crystal; space group; case; functional; remark; result
clean (110) surface of molybdenum; -; "reaction MoO2Cl2 → MoOCl2* + O* at a full inhibitor layer of butylamine (bound by BuNH2 → C4H10N* + ½ H2; 5.9 per nm²), less one molecule per cell,, slab cell with a surface area of 1.54 nm²"; optB88-vdW//r2SCAN+rVV10; "not checked against measurements; other bonds change too"; reaction energy (from the separated reactants to the adsorbed products) -3.90 eV
gas-phase reaction AlH2(CH3O) → AlH3 + HCHO; -; -; ωB97M(2)//PBE0-D3(BJ); the same calculation in ωB97M-V missed its lab check; reaction enthalpy at 298 K 220.6 kJ/mol
a-Si₃N₄ surface bearing 4.3 NH₂ groups and 4.3 NH groups per nm²; -; "MoCl5 adsorbed on a full inhibitor layer of HCOOH (bound by HCOOH + NH2* → CHO2* + NH3; 4.3 per nm²), lateral cell area 1.16 nm², under 10 Pa of gas"; transition-state theory on HSE06-D3(BJ)//r2SCAN+rVV10; "not checked against measurements; one patch of a glass that a learned potential made; the slab has a lower form; with estimated vibrations"; log10 of the equilibrium fractional coverage by the intact molecule, ignoring reactions (400 °C) -4.9
(001)-oriented RhSi surface; No. 62; outer planes as cut: Si/Rh/Rh/Si at depths of 0.0/0.9/1.5/2.5 Å, axes: 5.6 × 3.1 × 6.4 Å; rev-vdW-DF2; not checked against measurements; surface energy 2.29 J/m2
non-crystalline In₂O₃; -; "O atom (bonded to 3 In; 3.35 Å from the defect) at an O vacancy holding one H (charge +1; as H on metal; the missing O was bonded to 4 In; nearest metals In at 2.2 Å, In at 2.2 Å, In at 2.4 Å, In at 2.6 Å and In at 3.6 Å)"; HSE06 on r2SCAN geometries; "such values missed their lab check; a learned potential made the glass; includes a lasting rearrangement of the glass"; quadrupole coupling C_Q of ¹⁷O 4.04 MHz
gas-phase dissociative electron attachment e⁻ + ZnMe(SiCl3) → Zn(SiCl3) + CH3⁻; -; -; ωB97M-V//ωB97X-D3(BJ); not checked against measurements; thermochemical threshold energy at 0 K 3.01 eV
indium zinc oxide (amorphous, 5 In per 1 Zn); -; "Zn atom (neighbours O at 1.88, 1.98, 1.98 and 2.05 Å; H at 1.75 Å; nearest metal In at 2.91 Å; 1.75 Å from the defect) at interstitial H (charge 0; as H on metal; nearest metals Zn at 1.7 Å, In at 2.1 Å, In at 3.0 Å, In at 3.1 Å and In at 3.2 Å)"; DFT-r2SCAN; "a learned potential made the glass; the structure isn't a minimum in HSE06; this form is never the stable one in HSE06"; "net s spin on the atom (in its PAW sphere) -0.016 electrons; net p spin on the atom (in its PAW sphere) -0.011 electrons; net d spin on the atom (in its PAW sphere) 0.101 electrons"
Zn₁₇La₂; No. 166; -; DFT-r2SCAN; -; "lattice constant a (hexagonal axes) 9.020 Å; lattice constant c (hexagonal axes) 13.169 Å"
amorphous HfO2 with 6.7 OH per nm²; -; "reaction [C4H9O3P]H* + Hf(NMe2)4 → [C4H9O3P]Hf(NMe2)3* + HNMe2 (Hf(NMe2)4 = tetrakis(dimethylamido)hafnium) at a full inhibitor layer of butylphosphonic acid (bound by BuPO3H2 + OH* → PC4H10O3* + H2O; 3.3 per nm²), less one molecule per cell,, 1.19 nm² cell, gas at 10 Pa"; transition-state theory on ωB97M-V//r2SCAN+rVV10; "not checked against measurements; from a constrained structure, not a true saddle; one patch of a glass that a learned potential made; the top may be a constrained point on the way into the layer; the true top may be higher; with estimated vibrations"; "log10 of the net rate per site in s⁻¹, ignoring competing reactions (150 °C) 0.9; log10 of the net rate per site in s⁻¹, ignoring competing reactions (250 °C) -0.5; log10 of the net rate per site in s⁻¹, ignoring competing reactions (350 °C) -1.5"
glassy Si₂N₂O; -; one Ne atom; transition-state theory on rev-vdW-DF2 on r2SCAN+rVV10 geometries; "not checked against measurements; a learned potential made the glass; uncertain by an order of magnitude or more; a real film may be far more permeable"; "log10 of the permeability in mol/(m s Pa) (dilute gas, 25 °C, median over 5 cells) -46.8; log10 of the permeability in mol/(m s Pa) (dilute gas, 200 °C, median over 5 cells) -34.6; log10 of the permeability in mol/(m s Pa) (dilute gas, 400 °C, median over 5 cells) -28.5; log10 of the permeability in mol/(m s Pa) (dilute gas, 900 °C, median over 5 cells) -22.2"
interstitial B at the Σ3 (112)[11̄0] symmetric tilt grain boundary in CsCl-type RuAl; -; solute coverage of 1.15 nm⁻²; RPBE; not checked against measurements; segregation energy from the same sort of site in bulk RuAl (negative if bound) (most stable site) -1.28 eV
OH-terminated α-Al₂O₃(0001) with a bridging-OH coverage of 15.3 per nm²; -; reaction O-H* + WF6 → O-WF5* + HF (first ligand exchange), lateral cell area of 1.37 nm²; transition-state theory on HSE06-D3(BJ)//r2SCAN+rVV10; "r2SCAN+rVV10 missed its lab check on barriers; the products lie above the transition state"; "log10 of the rate constant of crossing the barrier in s⁻¹ (from an intermediate, 100 °C) 9.0; log10 of the rate constant of crossing the barrier in s⁻¹ (from an intermediate, 200 °C) 10.0; log10 of the rate constant of crossing the barrier in s⁻¹ (from an intermediate, 300 °C) 10.7; log10 of the rate constant of crossing the barrier in s⁻¹ (from an intermediate, 400 °C) 11.2"
Hf₀.₅Zr₀.₅O₂:Eu (6.25 cat%) in the monoclinic P21/c phase with compensating V_O on 1.56% of sites; -; stress-free, Hf₁₅Zr₁₅Eu₂O₆₃ SQS supercell, one configuration; r2SCAN+rVV10; -; "mean Bader charge of Eu 2.21 e; mean Bader charge of Hf 2.72 e; mean Bader charge of Zr 2.67 e; mean Bader charge of O -1.35 e"
SiF adsorbed on Co/Si-terminated CoSi(100); -; -; rev-vdW-DF2; this method missed its lab check; formation energy (against HF(g), SiH4(g) and H2(g)) -1.53 eV
H adatom on the Rh(211) surface with an initial Si areal density of 20.6 nm⁻²; -; lateral cell area: 1.07 nm²; optB88-vdW//rev-vdW-DF2; "the same calculation in rev-vdW-DF2 missed its lab check on clean surfaces; the surface itself rearranges; the layer rearranges into a lower form than its reference"; "formation energy (against H2(g)) -0.31 eV; change in adsorption energy from the clean surface (positive if weaker) 0.21 eV"
gaseous ZrCl; -; name: zirconium monochloride; ωB97M-V without VV10//ωB97X-D3(BJ); a ground state's spin is unsure; dipole moment 4.00 D
the reaction Si3H8* → SiH3SiH2SiH2* + H* on Si-terminated C54-TiSi2(111) precovered with 8.8 Si per nm²; -; 1.36 nm² cell; optB88-vdW//rev-vdW-DF2; not checked against measurements; reaction energy (each species adsorbed separately) -0.53 eV
gaseous B(NH2)3; -; name: triaminoborane; ωB97M-V//ωB97X-D3(BJ); -; "N 2p share of the orbital emptied by vertical ionization 100 %; root-mean-square radius of the orbital emptied by vertical ionization 1.6 Å"
H⁻ production by DEA to gas-phase RuH(PF₃)₄ with Ru(PF₃)₄ as the neutral fragment; -; -; PBE0-D3(BJ)//ωB97X-D3(BJ); not checked against measurements; thermochemical threshold energy at 0 K 2.15 eV
tetragonal-phase Hf₀.₅Zr₀.₅O₂ with space group P42/nmc; -; epitaxially strained to the (011) plane of the polar phase at +1% biaxial strain, in its own lowest-energy orientation, single Hf₁₆Zr₁₆O₆₄ SQS; DFT-r2SCAN; not checked against measurements; calculated band gap 4.87 eV
one oxygen atom introduced into the amorphous Ti₃₅Si₂₂N₄₃ structure; -; ensemble average over cells, no zero-point contribution; PBEsol on rescaled r2SCAN geometries; "not checked against measurements; a site's energy may be too low, if the glass itself settled; a most stable site has a host atom moved to another place, and a lower one may have been missed; for H in metallic glasses such barriers are mostly above the measured ones; a learned potential made the glass"; activation energy of diffusion 2.03 eV
interstitial O at the coincidence interface of C54 TiSi2(001) with bcc Ta(110); -; 1.18 nm² of interface per impurity atom, 6:15 surface cell coincidence, in-plane misorientation 10.7°, Ta slab strained by 1.6% and 0.2%, a axis shortest and c axis longest; DFT-r2SCAN; "this method missed its lab check; an idealized interface, with no sites tried inside the Ta; the conductor would break within itself first"; "Rice-Wang change in the work of separation per solute atom (negative if embrittling) (solute on the TiSi2 fracture surface) -0.62 eV; change in the work of separation per area (solute on the TiSi2 fracture surface) -0.08 J/m²"
GaN; F-43m; Se on N's site at the intrinsic stacking fault on (111), charge +1; DFT-r2SCAN; not checked against measurements; "segregation energy (on the site nearest the fault plane, negative if bound, from the side of the polar fault on which the guest's energy is lower) 0.179 eV; segregation energy (on the lowest site near the fault, negative if bound, from the side of the polar fault on which the guest's energy is lower) -0.037 eV"
low-density a-InGaZnO₄ (ρ = 5.53 g/cm³); -; "Zn atom (bonded to 5 O; to 4 O without the defect; 2.74 Å from the defect) at interstitial H (charge -1; as a hydroxyl; nearest metals Zn at 2.5 Å, Zn at 2.5 Å, Zn at 2.7 Å, Zn at 3.2 Å and Zn at 3.6 Å)"; HSE06 on r2SCAN geometries; "such values missed their lab check; a learned potential made the glass; it may ionize in a larger cell; metals trap two of the electrons, and in HSE06 such forms are almost never as stable as charge +1; includes a lasting rearrangement of the glass"; quadrupole coupling C_Q of ⁶⁷Zn -15.8 MHz
*WO(OH)Cl₂ → *WOCl₂ + *OH on the Si-terminated (112) facet of tetragonal-phase WSi₂; -; -; RPBE//rev-vdW-DF2; the surface itself rearranges; activation barrier from the adsorbed reactant 0.05 eV
clean (111) surface of copper; -; reaction CoCp2 → Co(C5H5)* + C5H5* (CoCp2 = bis(cyclopentadienyl)cobalt), slab cell with a surface area of 0.88 nm²; RPBE//r2SCAN+rVV10; "r2SCAN+rVV10 missed its lab check on barriers; a higher saddle may lie on the way; an unconfirmed saddle"; "activation barrier (from the adsorbed state) 2.19 eV; transition-state energy (relative to the separated reactants) 2.22 eV"
m-Hf₀.₅Zr₀.₅O₂ (110) slab in vacuum (P21/c, 8 cation layers); -; Hf/Zr alternating plane by plane, after adsorption of 1 H₂O per side per 38 Å² cell; LDA on r2SCAN+rVV10 geometries; "not checked against measurements; sensitive to the arrangement of H"; magnitude of the difference between its faces' vacuum levels 0.08 eV
the reaction CHNH* → CNH* + H* on Al/Ir-terminated IrAl(110); -; -; r2SCAN+rVV10//rev-vdW-DF2; the same calculation in rev-vdW-DF2 missed its lab check; activation barrier from the adsorbed reactant 1.17 eV
Si–O bond cleavage in Si(OH)₂F-OSi(OH)₃ (SiO₂ cluster model) by HF with acetic acid in aqueous solution; -; associative reaction path, 1 M etchant as a preformed complex, 3 added explicit waters; PBE0-D3(BJ)/SMD//B3LYP-D4; this method missed its lab check; "Gibbs energy of the reactant complex relative to the separated reactants (25 °C) 1.9 kJ/mol; Gibbs energy of the first transition state relative to the separated reactants (Si-F forms, 25 °C) 26.2 kJ/mol; Gibbs energy of the first intermediate relative to the separated reactants (adduct, 25 °C) 14.7 kJ/mol; Gibbs energy of the second transition state relative to the separated reactants (2 H transfers, 25 °C) 33.6 kJ/mol; Gibbs energy of the second intermediate relative to the separated reactants (adduct, 25 °C) 31.7 kJ/mol; Gibbs energy of the third transition state relative to the separated reactants (Si-O breaks, 25 °C) 38.5 kJ/mol"
otherwise H-covered Si(001)-2×1; -; reaction Si3H8(g) → SiH(SiH3)2* + H* (dissociative adsorption) at the two atoms of one dimer (bare Ge and bare Ge), 2.36 nm² cell; r2SCAN+rVV10; -; "zero-point correction to the activation barrier (from the adsorbed state) -0.04 eV; zero-point correction to the transition-state energy (relative to the separated reactants) -0.02 eV; zero-point correction to the adsorption energy before reaction 0.02 eV; zero-point correction to the reaction energy (from the separated reactants to the product) 0.04 eV"
SiH₂ adsorbed on α-cristobalite SiO₂(101) with a mixed termination of 2.4 trimethylsiloxy and 2.4 OH nm⁻²; -; non-dissociative adsorption, θ = 0.61 nm⁻²; r2SCAN+rVV10; "distant slab atoms move, so it may depend on the cell's size; one of several forms of this termination; at best metastable, as a reacted form is lower in r2SCAN+rVV10"; "shortest bond from adsorbate Si to surface O 2.00 Å; largest change in Si-H bond length on adsorption -0.018 Å"
gaseous Zr(iPr)(OMe)3⁺; -; doublet, cation of: isopropyltrimethoxozirconium; ωB97X-D3(BJ); -; "Hirshfeld charge on the Zr atom 0.88 e; Hirshfeld charge on the isopropyl ligand 0.46 e; Hirshfeld charge on each methoxo ligand -0.11 e; Hirshfeld spin population on the Zr atom 0.15; Hirshfeld spin population on the isopropyl ligand 0.83; Hirshfeld spin population on each methoxo ligand 0"